DFT results

ordered Ba₂.₅Sr₀.₅BPO₃ (No. 187)
functional: PBEsol
shear modulus (Hill average): 30.30 GPa
Young's modulus (Hill average): 75.30 GPa
highest zone-centre vibration of the computed cell: 1205 cm⁻¹
energy of mixing from Sr3BPO3 and Ba3BPO3 in the P63/mmc structure: 0.392 meV/atom
Poisson's ratio (Hill average): 0.243
longitudinal speed of sound in a polycrystal: 4.344 km/s

In₂HfCl₂Br₄ (No. 12)
functional: PBEsol
remark: doubtful
electron effective mass: 1.26 m_e

ZrV₄W (No. 216)
functional: SevenNet-l3i5 (machine-learned potential)
formation energy: 0.04 eV/atom

Sr2ZnO3 (Immm)
functional: rigid-ion Morse (force field)
shear modulus (Hill average): 43.72 GPa
Young's modulus (Hill average): 112.2 GPa
Poisson's ratio (Hill average): 0.283
longitudinal speed of sound in a polycrystal: 5.205 km/s
transverse speed of sound in a polycrystal: 2.863 km/s
elastic Debye temperature: 385.4 K

ordered GaAs₀.₂Sb₀.₈ (No. 160)
functional: PBEsol
remark: metallic, and in good metals electrons carry most of the heat; the lattice part leaves out scattering by electrons, so may be too high
lowest optical phonon at the zone centre (negative if imaginary): 33.39 cm⁻¹
mean lattice thermal conductivity at 300 K: 18.13 W/(m K)
lattice thermal conductivity across the c axis at 300 K: 19.01 W/(m K)
mean lattice thermal conductivity at 300 K with a single isotope of each element: 18.47 W/(m K)

1T-HfS₂, uniaxially strained by -4.5% along [11-20]
functional: r²SCAN+D3(BJ)
energy relative to the unstrained cell: 23.17 meV/atom
uniaxial stress, positive in tension: -7.569 GPa

HfMo2O8 (P-3m1), -3.6% biaxial strain in the (0001) plane, other dimensions held
functional: rVV10
remark: doubtful: it relaxed to a cell whose proportions differ from the given one's by over 8%
computed band gap: 3.20 eV

MoV2S6 (R-3), on the lattice of MoSn2S6
functional: HISS
largest spin moment on one atom: 2.093 μB

Ta2In (I4/mmm)
functional: r²SCAN+rVV10
density of states within about 0.2 eV of the Fermi level: 0.660 states/eV per atom
mean Fermi velocity: 4.263 10⁵ m/s

B₃GaP₄ (No. 156)
functional: r²SCAN+D4
density of states within about 0.2 eV of the Fermi level: 0.058 states/eV per atom

ordered In₀.₄Al₀.₆As (No. 119), P = 4 GPa
functional: PET-MAD-S 1.6 (machine-learned potential)
lowest optical phonon at the zone centre (negative if imaginary): 46.78 cm⁻¹

Sr₂CN₂O (No. 166)
functional: PBEsol
electron effective mass: 0.76 m_e